Computed values

| compound | space group | system | theory | result |
|---|---|---|---|---|
| VKSe2 | P63/mmc | fixed KNbSe2 cell | SG4 | C33 107.3 GPa; C44 30.10 GPa; isotropic Poisson ratio (VRH) 0.201; polycrystalline P-wave velocity 4.381 km/s; polycrystalline transverse sound velocity 2.679 km/s; θD from elastic constants 313.7 K |
| SbSeCl | P63mc | - | rev-vdW-DF2 | C33 27.66 GPa; C44 10.73 GPa; isotropic Poisson ratio (VRH) 0.267 |
| LiMg3Ba4 | P4/mmm | - | PBEsol | C33 23.83 GPa; C44 15.07 GPa; isotropic Poisson ratio (VRH) 0.248 |
| CaH2S2 | P-3m1 | - | r2SCAN+rVV10 | C33 26.34 GPa; C44 11.45 GPa; isotropic Poisson ratio (VRH) 0.279 |
| Ti4InC2O | P-6m2 | - | PBEsol | C33 340.1 GPa; C44 108.0 GPa; isotropic Poisson ratio (VRH) 0.213; polycrystalline P-wave velocity 7.640 km/s; polycrystalline transverse sound velocity 4.615 km/s; θD from elastic constants 660.8 K |
| V7Ir | I4/mmm | - | PBEsol | C33 368.5 GPa; C44 65.35 GPa; isotropic Poisson ratio (VRH) 0.341; polycrystalline P-wave velocity 6.187 km/s; polycrystalline transverse sound velocity 3.039 km/s; θD from elastic constants 432.9 K |
| Sc2FeAl4Si2 | I4/mmm | - | HSE06 | C33 212.1 GPa; C44 58.68 GPa; isotropic Poisson ratio (VRH) 0.252; polycrystalline P-wave velocity 7.441 km/s; polycrystalline transverse sound velocity 4.287 km/s; θD from elastic constants 557.4 K |
| TiPd2O6 | P-31m | on the lattice of ZrPd2O6 | r2SCAN | C33 195.7 GPa; C44 108.1 GPa; isotropic Poisson ratio (VRH) 0.244; polycrystalline P-wave velocity 6.925 km/s; polycrystalline transverse sound velocity 4.027 km/s; θD from elastic constants 592.3 K |